Computed values

monoclinic hafnium(IV) oxide (#14), F_O-La_Hf associate, charge -1, spin 1/2, on the O site with 3 Hf at a mean 2.08 Å, about C1 symmetry, nucleus: Hf with 7 O at 2.05 to 2.23 Å, 3.54 Å from the atom with the most spin by r2SCAN on HSE06 geometries (remark: hardly checked against measurements for such a metal; this charge is never the stable one; the orbital term is left out, and may be large; the isotropic part lacks core polarization) -> ¹⁷⁷Hf isotropic hyperfine parameter a_iso 10.8 MHz, axial part (A∥ − A_iso)/2 of the ¹⁷⁷Hf hyperfine tensor -0.36 MHz